Compound	Space group	Case	measured	Theory	Result
HgAg$_2$GeTe$_3$S	Cm, No. 8	-	-	HSE06	magnetization M 0.00 μB per atom
antipovite (Cu$_5$O$_{10}$P$_2$)	-	-	-	HSE06	ν (strongest IR line, HSE06) 1070 cm-1; IR intensity of the strongest mode (HSE06) 2191 km/mol per formula unit; total IR intensity per unit volume (HSE06) 55.78 km/mol per Å³; strongest IR line intensity normalized to the sum of all IR intensities, calculated with HSE06 20 %; ω$_{max}$(Γ) in HSE06 without LO-TO splitting 1085 cm-1
GaTa$_3$C	Cmcm, No. 63	-	-	r2SCAN	bulk modulus B 234 GPa
CrHfB$_4$ (010)	Cmmm, No. 65	-	-	PBEsol	surface energy 3.00 J/m^2
V$_3$Cr$_2$Li$_5$O$_{10}$	P$\bar{1}$, No. 2	-	-	r2SCAN+U	magnetization M 0.00 μB per atom
NbNa$_3$O$_4$	Pmn2$_1$, No. 31	-	NbNa3O4 (form A, monoclinic, C2/m): density = 3.84 g/cm³ (X-ray density, Z = 8, X-ray powder diffraction)	r2SCAN+U	crystallographic density D$_x$ 2.99 g/cm^3; signed distance to the hull of all other phases (positive above) 44 meV/atom
AlRhY	Pnma, No. 62	-	-	r2SCAN	phonon-limited resistivity at 300 K along the most conductive direction (r2SCAN, with any spin-orbit correction) 29.48 μΩ cm
tetragonal Y$_2$Ge$_2$O$_7$	-	-	-	r2SCAN with independent particles and HSE06's gap, where absorption reaches 1 per μm	photon energy at which the absorption coefficient reaches 1 μm⁻¹ 5.87 eV
LiAlTiO4	P4322	temperature: 300	-	Boltzmann equation in r2SCAN+U+rVV10	directionally averaged lattice thermal conductivity κ$_{lat}$ at 300 K from r2SCAN+U with van der Waals corrections 8.8 W/m-K; smallest principal value of the lattice thermal conductivity tensor at 300 K from the Boltzmann transport equation with r²SCAN+U 8.61 W/m-K; ratio of maximum to minimum directional lattice thermal conductivity at 300 K from the Boltzmann transport equation with r2SCAN+U 1.07; mean phonon Γ/ω at 300 K (r2SCAN+U BTE) 2.38 %; relative contribution of phonon coherences to the lattice thermal conductivity at 300 K (BTE, r2SCAN+U) 10.37 %
TaGe	P2$_1$3, No. 198	-	-	the bands' velocities (r2SCAN, with PBEsol's spin-orbit correction)	intraband plasma energy at the r2SCAN level 4.12 eV
Mo3Ni2N	P4132	-	-	r2SCAN	intermediate principal plasma energy normalized to the largest 1; solar-weighted absorptance of a planar surface 36 %; visible light transmission (VLT) at 200 nm film thickness 0.00 %; −ε$_1$/ε$_2$ at 555 nm 0.10; reflectivity R(λ = 555 nm) 63 %; reflectance contrast between polarisations at 555 nm 0 points
Zn$_2$BaGe$_2$ (001)	I4/mmm, No. 139	-	-	r2SCAN	work function Φ 2.29 eV
La6UO12	R-3	-	-	strained cells' levels (r2SCAN, without spin-orbit coupling)	electron DP constant 1.6 eV
Zn$_2$GeTe$_4$	I$\bar{4}$2m, No. 121	-	-	HSE06	computed E$_g$ (direct) 1.62 eV
BaGaBi2	C2/c	-	-	r2SCAN	modulus of rigidity 14 GPa; E 37 GPa
Al$_2$Ti$_6$H	Fm$\bar{3}$m, No. 225	-	-	r2SCAN	cell volume per atom 14.8 Å³/atom